First-principles data

formula	space group	theory	result
La<sub>2</sub>SnO<sub>2</sub>S<sub>3</sub>	Pnma, no. 62	r2SCAN meta-GGA	V<sub>zz</sub> at the O nucleus 0.41 ×10²¹ V/m²; EFG asymmetry parameter η at the O site 0.18; absolute value of the nuclear quadrupole coupling constant of oxygen 0.255 MHz; highest NQR transition frequency for O 0.076 MHz
Mg3HgSe4	P-43m	r2SCAN+rVV10	stiffness matrix element C<sub>11</sub> 62.8 GPa; stiffness matrix element C<sub>12</sub> 45.2 GPa; stiffness matrix element C<sub>44</sub> 23.4 GPa
Ta<sub>3</sub>Nb<sub>2</sub>Au	P4/mmm, no. 123	r2SCAN meta-GGA	interband ε<sub>2</sub> at 0.5 eV 123; interband ε<sub>2</sub> at 0.75 eV 76; interband ε<sub>2</sub> at 1 eV 47; interband ε<sub>2</sub> at 1.25 eV 34; interband ε<sub>2</sub> at 1.5 eV 26; interband ε<sub>2</sub> at 2 eV 16
SrCrTcO6	P312	r2SCAN meta-GGA	μ_Cr 2.03 μ_B; μ_Tc 0.43 μ_B